Computed values

At the HSE06 level, ordered Cd<sub>0.5</sub>Hg<sub>0.5</sub>Te (No. 25) shows an enthalpy of formation of -0.44 eV per atom.
At the r2SCAN+D3(BJ)-ATM level, BaCdCu (P-6m2) shows an enthalpy of formation of -0.11 eV per atom.
At the RPA@r2SCAN level, ordered Ta<sub>0.6</sub>Nb<sub>0.4</sub> (No. 166) shows an enthalpy of formation of 0.00 eV per atom.
According to r²SCAN, TaNb<sub>4</sub>CN<sub>4</sub> (No. 156) has an enthalpy of formation of -1.14 eV per atom.